DFT results

MnFeCo2Ni4 (Pmm2) (ε_[100] = +2%, uniaxial) was studied in GGA-PBE, where its longest distance from Co to its first shell of neighbours equals 2.548 Å and its mean transverse strain equals -0.656 %. Within GGA-PBE, Fe2Co3PdNi2 (Pmm2) is found to have a longest distance from Co to its first shell of neighbours of 2.610 Å.